We ran HSE06@PBE on a sheet of WMoS4 (biaxial in-plane strain ε = -0.5%) and found that its electron affinity is 3.66 eV.
When a sheet of Hf3S5Se (biaxial in-plane strain ε = +0.75%) is calculated with DFT-HSE06, the electron affinity is 4.81 eV.
When a sheet of diantimony trisulfide (biaxial in-plane strain ε = +0.75%) is calculated with DFT-PBEsol, the electron affinity is 4.31 eV.
When a sheet of titanium(II) bromide (uniaxial Δa/a0 = -1.2%, with a the shortest lattice vector) is calculated with DFT-r2SCAN, the electron affinity is 4.21 eV.
When a sheet of Ge2SSe (biaxial in-plane strain ε = +1%) is calculated with DFT-PBE (remark: doubtful: it relaxed to a cell whose proportions differ from the given one's by over 8%), the electron affinity is 3.58 eV.
We ran DFT-r2SCAN on a sheet of Hf2PtS5Se (+2% uniaxial strain in its plane, at right angles to a shortest lattice vector) (remark: doubtful) and found that its electron affinity is 4.95 eV.
We ran HSE06+D3(BJ) on a sheet of GeAsSe (biaxial in-plane strain ε = +3%) and found that its electron affinity is 3.75 eV.
We ran rev-vdW-DF2 on a sheet of GeSb2Se4 (remark: doubtful) and found that its electron affinity is 5.78 eV.
When a sheet of GaS (+0.75% uniaxial strain in its plane, at right angles to a shortest lattice vector) is calculated with DFT-PBEsol, the electron affinity is 3.80 eV.
We ran DFT-HSE06 on a sheet of CdNiCl4 and found that its electron affinity is 3.94 eV.
When a sheet of stannic selenide is calculated with DFT-PBE, the electron affinity is 5.25 eV.
When a sheet of Pt4SeS7 (biaxial in-plane strain ε = +0.5%) is calculated with DFT-PBE (remark: doubtful), the electron affinity is 4.73 eV.